{"formula": "platinum copper telluride PtCuTe2", "sg": "P4/mmm", "xc": "PET-OMat-S (machine-learned potential)", "softest optical mode frequency at q = 0 (negative if unstable) [cm⁻¹]": 18.94}
{"formula": "ordered Si0.5Ge0.5", "sg": "P3m1", "case": "+1.2% biaxial strain in the (0001) plane", "xc": "Tersoff (force field)", "softest optical mode frequency at q = 0 (negative if unstable) [cm⁻¹]": 97.03}
{"formula": "Ga2NP", "sg": "R3m", "xc": "DFT-LDA", "softest optical mode frequency at q = 0 (negative if unstable) [cm⁻¹]": 96.41}
{"formula": "calcium bismuth bromide Ca2BiBr", "sg": "P-6m2", "xc": "PET-OMat-S (machine-learned potential)", "softest optical mode frequency at q = 0 (negative if unstable) [cm⁻¹]": 36.51}